DFT results

PET-OMat-S (machine-learned potential) run on Al4Ni2TaTi (Pmm2) finished: shear modulus (Hill average) = 26.98 GPa, Young's modulus (Hill average) = 75.93 GPa, Poisson's ratio (Hill average) = 0.407, longitudinal speed of sound in a polycrystal = 5.152 km/s, transverse speed of sound in a polycrystal = 2.041 km/s, elastic Debye temperature = 282.0 K
PET-OMAD-S (machine-learned potential) run on PbNaSb (P63mc) finished: shear modulus (Hill average) = 13.67 GPa, Young's modulus (Hill average) = 34.37 GPa, elastic constant C11 = 42.64 GPa, elastic constant C12 = 16.03 GPa, elastic constant C13 = 17.24 GPa, elastic constant C33 = 29.29 GPa
GGA-PBEsol run on Sn2MgSrSe4 (Cmmm) finished: shear modulus (Hill average) = 26.45 GPa, Young's modulus (Hill average) = 68.36 GPa, Poisson's ratio (Hill average) = 0.292, longitudinal speed of sound in a polycrystal = 4.093 km/s, transverse speed of sound in a polycrystal = 2.218 km/s, elastic Debye temperature = 249.8 K
PET-OMat-S (machine-learned potential) run on Zn2Pb3Te5 (R-3m) finished: shear modulus (Hill average) = 7.07 GPa, Young's modulus (Hill average) = 20.06 GPa, elastic constant C11 = 49.09 GPa, elastic constant C12 = 39.26 GPa, elastic constant C13 = 30.38 GPa, elastic constant C33 = 68.06 GPa
r²SCAN run on ordered RbSbTe0.5Se1.5 (P1) finished: shear modulus (Hill average) = 5.48 GPa, Young's modulus (Hill average) = 14.33 GPa, Poisson's ratio (Hill average) = 0.308, longitudinal speed of sound in a polycrystal = 2.184 km/s, transverse speed of sound in a polycrystal = 1.150 km/s
BEEF-vdW run on MnCa2Br6 (R-3) finished: shear modulus (Hill average) = 6.88 GPa, Young's modulus (Hill average) = 17.67 GPa, elastic constant C11 = 38.62 GPa, elastic constant C12 = 10.95 GPa, elastic constant C13 = 5.70 GPa, elastic constant C33 = 15.40 GPa
PET-OMAD-S (machine-learned potential) run on ScBi2S4Cl (C2/m) finished: shear modulus (Hill average) = 29.05 GPa, Young's modulus (Hill average) = 72.75 GPa, Poisson's ratio (Hill average) = 0.252, longitudinal speed of sound in a polycrystal = 3.872 km/s, transverse speed of sound in a polycrystal = 2.229 km/s, elastic Debye temperature = 262.0 K
GGA-PBEsol run on SnPb2SSe2 (Imm2) finished: shear modulus (Hill average) = 29.67 GPa, Young's modulus (Hill average) = 75.51 GPa, Poisson's ratio (Hill average) = 0.273, longitudinal speed of sound in a polycrystal = 3.566 km/s, transverse speed of sound in a polycrystal = 1.993 km/s, elastic Debye temperature = 220.7 K
GGA-PBEsol run on CsZn2I5 (C2) finished: shear modulus (Hill average) = 4.22 GPa, Young's modulus (Hill average) = 10.78 GPa, Poisson's ratio (Hill average) = 0.277, longitudinal speed of sound in a polycrystal = 1.714 km/s, transverse speed of sound in a polycrystal = 0.953 km/s
PET-OMat-S (machine-learned potential) run on Sc2FeGaC (P4/mmm) finished: shear modulus (Hill average) = 75.21 GPa, Young's modulus (Hill average) = 187.4 GPa, elastic constant C11 = 251.8 GPa, elastic constant C12 = 21.75 GPa, elastic constant C13 = 53.88 GPa, elastic constant C33 = 372.9 GPa
PET-OMat-S (machine-learned potential) run on Ga4In3SbAs6 (R3m) finished: shear modulus (Hill average) = 28.14 GPa, Young's modulus (Hill average) = 71.24 GPa, elastic constant C11 = 92.29 GPa, elastic constant C12 = 31.63 GPa, elastic constant C13 = 26.34 GPa, elastic constant C33 = 103.1 GPa
MACE-MPA-0 (machine-learned potential) run on GaSc4YN6 (P3m1) finished: shear modulus (Hill average) = 120.9 GPa, Young's modulus (Hill average) = 297.2 GPa, elastic constant C11 = 359.4 GPa, elastic constant C12 = 103.8 GPa, elastic constant C13 = 82.64 GPa, elastic constant C33 = 390.6 GPa
PET-OMat-S (machine-learned potential) run on V2MgSe4 (C2/m) finished: shear modulus (Hill average) = 35.40 GPa, Young's modulus (Hill average) = 86.56 GPa, Poisson's ratio (Hill average) = 0.223, longitudinal speed of sound in a polycrystal = 4.301 km/s, transverse speed of sound in a polycrystal = 2.569 km/s, elastic Debye temperature = 314.2 K
r²SCAN run on Cd2GeTe4 (I-42m) finished: shear modulus (Hill average) = 11.77 GPa, Young's modulus (Hill average) = 30.50 GPa, elastic constant C11 = 38.40 GPa, elastic constant C12 = 13.23 GPa, elastic constant C13 = 22.07 GPa
GGA-PBEsol run on AlIn5P4Sb2 (P3m1) finished: shear modulus (Hill average) = 27.07 GPa, Young's modulus (Hill average) = 70.25 GPa, elastic constant C11 = 97.94 GPa, elastic constant C12 = 39.24 GPa, elastic constant C13 = 33.57 GPa, elastic constant C33 = 113.0 GPa
MACE-MPA-0 (machine-learned potential) run on AgCuNi5Ir (Immm) finished: shear modulus (Hill average) = 81.67 GPa, Young's modulus (Hill average) = 214.4 GPa, Poisson's ratio (Hill average) = 0.313, longitudinal speed of sound in a polycrystal = 5.219 km/s, transverse speed of sound in a polycrystal = 2.724 km/s, elastic Debye temperature = 392.1 K
PET-OMat-S (machine-learned potential) run on AlBa2GeP (P21/m) finished: shear modulus (Hill average) = 12.70 GPa, Young's modulus (Hill average) = 32.99 GPa, Poisson's ratio (Hill average) = 0.298, longitudinal speed of sound in a polycrystal = 3.314 km/s, transverse speed of sound in a polycrystal = 1.777 km/s, elastic Debye temperature = 183.3 K
PET-OMat-S (machine-learned potential) run on MnFe5Co2 (I4/mmm) finished: shear modulus (Hill average) = 88.30 GPa, Young's modulus (Hill average) = 227.8 GPa, elastic constant C11 = 270.1 GPa, elastic constant C12 = 136.3 GPa, elastic constant C13 = 137.1 GPa, elastic constant C33 = 264.4 GPa
SevenNet-l3i5 (machine-learned potential) run on SnCd2PbSe4 (Pmmm) finished: shear modulus (Hill average) = 23.18 GPa, Young's modulus (Hill average) = 60.69 GPa, Poisson's ratio (Hill average) = 0.309, longitudinal speed of sound in a polycrystal = 3.497 km/s, transverse speed of sound in a polycrystal = 1.839 km/s, elastic Debye temperature = 206.0 K
DFT-LDA run on antiperovskite Ba3SnO (Pm-3m) finished: shear modulus (Hill average) = 29.27 GPa, Young's modulus (Hill average) = 72.05 GPa, elastic constant C11 = 86.47 GPa, elastic constant C12 = 23.70 GPa, elastic constant C44 = 27.93 GPa, Poisson's ratio (Hill average) = 0.231
PET-OMat-S (machine-learned potential) run on FeAg3 (Pm-3m) (remark: not the ground state) finished: shear modulus (Hill average) = 15.56 GPa, Young's modulus (Hill average) = 44.33 GPa, elastic constant C11 = 104.0 GPa, elastic constant C12 = 95.53 GPa, elastic constant C44 = 34.21 GPa, Poisson's ratio (Hill average) = 0.425
PET-OMat-S (machine-learned potential) run on NbCoCu4 (F-43m) finished: shear modulus (Hill average) = 62.67 GPa, Young's modulus (Hill average) = 166.7 GPa, elastic constant C11 = 262.8 GPa, elastic constant C12 = 114.1 GPa, elastic constant C44 = 55.90 GPa, Poisson's ratio (Hill average) = 0.330
MACE-MPA-0+D3(BJ) (machine-learned potential) run on ordered In0.625Ga0.375Se (P3m1) finished: shear modulus (Hill average) = 16.36 GPa, Young's modulus (Hill average) = 41.78 GPa, elastic constant C11 = 73.62 GPa, elastic constant C12 = 27.40 GPa, elastic constant C13 = 11.23 GPa, elastic constant C33 = 46.56 GPa
DFT-LDA run on Fe2TiSi (Fm-3m), on the lattice of TiFe2Ge finished: shear modulus (Hill average) = 141.8 GPa, Young's modulus (Hill average) = 350.5 GPa, elastic constant C11 = 430.8 GPa, elastic constant C12 = 116.2 GPa, elastic constant C44 = 132.3 GPa
SevenNet-0+D3(BJ) (machine-learned potential) run on C10H2F2O2S2 (C2/c) finished: shear modulus (Hill average) = 3.06 GPa, Young's modulus (Hill average) = 8.20 GPa, Poisson's ratio (Hill average) = 0.342
PET-OMat-S (machine-learned potential) run on TaGaO4 (Cmmm) finished: shear modulus (Hill average) = 96.69 GPa, Young's modulus (Hill average) = 245.9 GPa, Poisson's ratio (Hill average) = 0.272, longitudinal speed of sound in a polycrystal = 6.334 km/s, transverse speed of sound in a polycrystal = 3.546 km/s, elastic Debye temperature = 523.3 K
r2SCAN+D3(BJ) run on C8H6Te2 (P21/c) finished: shear modulus (Hill average) = 4.97 GPa, Young's modulus (Hill average) = 12.90 GPa, Poisson's ratio (Hill average) = 0.296
PET-OMat-S (machine-learned potential) run on AlCo5NbTi (Pmm2) finished: shear modulus (Hill average) = 92.04 GPa, Young's modulus (Hill average) = 237.3 GPa, Poisson's ratio (Hill average) = 0.289, longitudinal speed of sound in a polycrystal = 6.297 km/s, transverse speed of sound in a polycrystal = 3.431 km/s, elastic Debye temperature = 493.9 K
MACE-MPA-0 (machine-learned potential) run on LiHfCoGe (F-43m) finished: shear modulus (Hill average) = 87.23 GPa, Young's modulus (Hill average) = 221.5 GPa, elastic constant C11 = 234.3 GPa, elastic constant C12 = 123.1 GPa, elastic constant C44 = 118.0 GPa, Poisson's ratio (Hill average) = 0.270
SevenNet-0 (machine-learned potential) run on AlCoIrMn (P4222) finished: shear modulus (Hill average) = 55.93 GPa, Young's modulus (Hill average) = 153.5 GPa, highest zone-centre vibration of the computed cell = 351.4 cm⁻¹, energy relative to the F-43m order = 71.03 meV/atom, Poisson's ratio (Hill average) = 0.373, longitudinal speed of sound in a polycrystal = 5.088 km/s
PET-OMat-S (machine-learned potential) run on FeNbAs (P-62m) (remark: not the ground state) finished: shear modulus (Hill average) = 73.27 GPa, Young's modulus (Hill average) = 189.7 GPa, elastic constant C11 = 239.3 GPa, elastic constant C12 = 92.43 GPa, elastic constant C13 = 121.7 GPa, elastic constant C33 = 233.7 GPa
SevenNet-l3i5 (machine-learned potential) run on HgPb4SeTe4 (I4/mmm) finished: shear modulus (Hill average) = 17.84 GPa, Young's modulus (Hill average) = 44.32 GPa, elastic constant C11 = 55.23 GPa, elastic constant C12 = 32.92 GPa, elastic constant C13 = 0.59 GPa, elastic constant C33 = 79.45 GPa